- AlB2 (space group P6/mmm): PET-OMAD-S (machine-learned potential) wavenumber of the lowest-lying optical phonon at the Brillouin zone centre (negative if imaginary) 291.2 cm⁻¹
- disilicon dinitride oxide (space group Cmc2_1, no. 36): DFT-r2SCAN wavenumber of the lowest-lying optical phonon at the Brillouin zone centre (negative if imaginary) 184.9 cm⁻¹
- SnC11 (space group P-6m2, no. 187): GFN1-xTB (tight binding) wavenumber of the lowest-lying optical phonon at the Brillouin zone centre (negative if imaginary) -1080 cm⁻¹
- rock-salt PbTe (space group Fm-3m), +0.75% uniaxial strain along [111]: DFT-PBE wavenumber of the lowest-lying optical phonon at the Brillouin zone centre (negative if imaginary) 18.45 cm⁻¹
- KIn2Cl3 (space group Immm, no. 71): DFT (LDA) wavenumber of the lowest-lying optical phonon at the Brillouin zone centre (negative if imaginary) -49.36 cm⁻¹
- MgCd2ZnS4 (space group Pmmm): SevenNet-0 (machine-learned potential) wavenumber of the lowest-lying optical phonon at the Brillouin zone centre (negative if imaginary) -92.22 cm⁻¹
- Cs4TiSe4 (space group P-43m, no. 215): PET-OMAD-S (machine-learned potential) wavenumber of the lowest-lying optical phonon at the Brillouin zone centre (negative if imaginary) 20.82 cm⁻¹
- ordered In0.5Ga0.5P0.5As0.5 (space group P-4m2, no. 115), +1.5% (001) biaxial strain, out-of-plane dimension fixed: PET-MAD-S 1.6 (machine-learned potential) wavenumber of the lowest-lying optical phonon at the Brillouin zone centre (negative if imaginary) 54.44 cm⁻¹
- ScGaAl2O6 (space group P-3m1, no. 164): DFT-r2SCAN wavenumber of the lowest-lying optical phonon at the Brillouin zone centre (negative if imaginary) 118.4 cm⁻¹
- Li2IrGa (space group F-43m, no. 216): SevenNet-l3i5 (machine-learned potential) wavenumber of the lowest-lying optical phonon at the Brillouin zone centre (negative if imaginary) 181.3 cm⁻¹
- SiC3O8 (space group P3m1, no. 156): SevenNet-l3i5 (machine-learned potential) (remark: doubtful: it relaxed to a cell whose proportions differ from the given one's by over 8%) wavenumber of the lowest-lying optical phonon at the Brillouin zone centre (negative if imaginary) -682.3 cm⁻¹
- Sn6Pb5Si (space group P1): PET-OMat-S (machine-learned potential) wavenumber of the lowest-lying optical phonon at the Brillouin zone centre (negative if imaginary) 15.34 cm⁻¹
- ordered Ge0.25Si0.75 (space group P2/m, no. 10), -0.8% biaxial strain parallel to (100): GFN1-xTB (tight binding) wavenumber of the lowest-lying optical phonon at the Brillouin zone centre (negative if imaginary) 70.11 cm⁻¹
- TiSiC2 (space group P63mc): PET-MAD-S 1.6 (machine-learned potential) wavenumber of the lowest-lying optical phonon at the Brillouin zone centre (negative if imaginary) 121.4 cm⁻¹
- BaMgAsCl (space group P4/nmm, no. 129): RPBE wavenumber of the lowest-lying optical phonon at the Brillouin zone centre (negative if imaginary) -29.76 cm⁻¹
- molybdenum disulphide, sheet: PET-OMAD-S (machine-learned potential) wavenumber of the lowest-lying optical phonon at the Brillouin zone centre (negative if imaginary) 265.6 cm⁻¹